r2SCAN meta-GGA run on cubic TaW3C4 (Pm-3m, #221) finished: DOS within ~0.4 eV of EF = 0.439 states/eV per atom, shear modulus (VRH average) = 173.8 GPa, modulus of elasticity (Hill average) = 451.2 GPa, frequency of the highest optical mode at Γ in the computed cell = 617.3 cm-1
r2SCAN meta-GGA run on pyrite-type OsS2 (Pa-3), N substituting for S, 1 in 32 (remark: doubtful) finished: DOS within ~0.4 eV of EF = 0.152 states/eV per atom
GGA-PBE run on rhombohedral ScAl (R-3m, #166) finished: DOS within ~0.4 eV of EF = 0.484 states/eV per atom
revPBE run on rhombohedral AuAlTe2 (R3m, #160) finished: DOS within ~0.4 eV of EF = 0.219 states/eV per atom